LDA gives NbTaCN (#156) (3 + 3 superlattice) a density of states within about 0.4 eV of the Fermi level of 0.468 states/eV per atom.
PBE+D3(BJ) gives a 2D form of In2S3 a lattice constant a of 3.803 Å, a mean distance to the nearest neighbour of 2.584 Å and a height between the outermost atoms of 6.053 Å.